Computed values

Q: What does r²SCAN give for Si at the coincidence interface of Cu(111) with Si-terminated 3C-SiC(111) (most stable site, one solute atom per 0.72 nm², matched at 13:9 surface cells, rotated by 13.9°, SiC strained by -1.4% and -1.4%) (remark: an idealized interface, with no sites tried inside the SiC)?
A: The shortest Si-Si distance from the solute is 2.39 Å, the shortest Si-Cu distance from the solute is 2.46 Å, the Bader charge of the Si solute is -0.12 e and the Voronoi volume of the Si solute is 12.1 Å³.